DFT results

r2SCAN+rVV10 predicts that In₂P₄Sr₃ [Pnnm, #58] has a wave-like tunneling fraction of the lattice thermal conductivity at 300 K from r2SCAN with van der Waals corrections of 5 %, a mean phonon Γ/ω (r2SCAN+vdW, 300 K) of 1.6 %, a r2SCAN BTE mean free path Λ50 at 50% thermal conductivity accumulation at 300 K of 36.4 nm, an isotopically pure average lattice thermal conductivity at 300 K (r2SCAN, BTE) of 2.94 W/(m·K), a four-phonon scattering rate of heat-carrying phonons normalized to their total rate at 300 K (Boltzmann equation, r2SCAN functional) of 10 % and a lattice thermal conductivity along the most conductive direction at 300 K (BTE, r2SCAN) of 4.65 W/(m·K).